Compound, Case, Method, Remark, Result
α-cristobalite SiO2(101) with 4.9 single silanols per nm², "reaction O-AlMe2* + N2O → O-AlMe(OMe)* + N2 (oxidant's insertion; following O-H* + AlMe3 → O-AlMe2* + CH4; the grafted Al is bonded to one O and one OH of the surface), 1.63 nm² cell", RPBE//r2SCAN+rVV10, not checked against measurements, "pre-reaction adsorption energy, negative when bound 0.07 eV; reaction energy with both reactants and products at infinite separation -3.19 eV; pre-desorption reaction energy, from separated reactants to adsorbed products -3.08 eV; energy of desorption of the gaseous product -0.11 eV"
otherwise H-terminated Si(001)-(2×1), "reaction AsH3(g) → AsH2* + H* (dissociative adsorption; AsH2 goes to the Si atom and H to the Ge atom) at the two atoms of one dimer (bare Si and bare Ge), A = 2.36 nm² per surface cell", HSE06-D3(BJ)//r2SCAN+rVV10, not checked against measurements, "pre-reaction adsorption energy, negative when bound -1.07 eV; energy of reaction, from isolated reactants to product -2.36 eV"
Si(111) with one H bonded to every outermost Si atom, "etch step (*Si)3SiCl + HCl(g) → (*Si)2SiCl2 + *SiH (HCl breaking the Si-Si back bond), surface area of 1.15 nm² per cell", r2SCAN+rVV10, not checked against measurements, binding energy of the reactant on the surface before reaction (negative if bound) -0.18 eV
clean wurtzite ZnO(101̄0) surface, "ligand transfer O* + Hhfac → O-H* + hfac*, which hands hfac to a top Zn atom (originally bonded to 3 O), surface area of 1.34 nm² per cell", ωB97M-V//r2SCAN+rVV10, not checked against measurements, "binding energy of the reactant on the surface before reaction (negative if bound) -1.32 eV; reaction energy referenced to the separated reactants -2.53 eV; reaction energy (from the separated reactants to the product, in the surface's lowest form found) -2.72 eV"
β-Si3N4(0001) with 6.0 NH2 and 6.0 NH per nm², "reaction N-H* + SiMe3Cl → N-SiMe2Cl* + CH4 (first ligand exchange), 1.50 nm² cell", rev-vdW-DF2//r2SCAN+rVV10, not checked against measurements, "pre-reaction adsorption energy, negative when bound -0.40 eV; reaction energy with both reactants and products at infinite separation -1.00 eV; pre-desorption reaction energy, from separated reactants to adsorbed products -1.14 eV; energy of desorption of the gaseous product 0.14 eV"
Cl-covered Ge(110), "reaction SiH2Cl2(g) + Cl* → H* + SiHCl3(g) (exchange with a surface group; the two bonds swap partners) at a surface Ge atom, A = 1.36 nm² per surface cell", HSE06-D3(BJ)//r2SCAN+rVV10, not checked against measurements; includes the strain of a crowded layer, "pre-reaction adsorption energy, negative when bound -0.32 eV; reaction energy with both reactants and products at infinite separation -0.62 eV; pre-desorption reaction energy, from separated reactants to adsorbed products -1.03 eV; energy of desorption of the gaseous product 0.41 eV"
clean (112̄0) surface of GaN, "reaction In(CH3)3(g) → In(CH3)2* + CH3* (dissociative adsorption; In(CH3)2 goes to the N atom and CH3 to the Ga atom) at two bonded surface atoms (bare Ga and bare N), A = 1.14 nm² per surface cell", RPBE//r2SCAN+rVV10, not checked against measurements, "pre-reaction adsorption energy, negative when bound -0.36 eV; energy of reaction, from isolated reactants to product -0.69 eV"
otherwise H-covered 4H-SiC(000-1) with bilayer steps, "reaction C2H2(g) → C2H2* (addition to dangling bonds; one C atom bonds to each site) at two neighbouring atoms of a step's edge (bare Si and bare Si), 2.62 nm² cell", r2SCAN+rVV10, not checked against measurements; a structure isn't fully relaxed; its electronic state is in doubt, "pre-reaction adsorption energy, negative when bound -0.17 eV; energy of reaction, from isolated reactants to product -4.04 eV"
bare Mo(110) surface, "etch step CH3F(g) → CH3 (on 3 Mo) + F (on 3 Mo) (CH3F breaking its C-F bond), surface area of 1.12 nm² per cell", RPBE//r2SCAN+rVV10, not checked against measurements; its electronic state is in doubt, binding energy of the reactant on the surface before reaction (negative if bound) 0.10 eV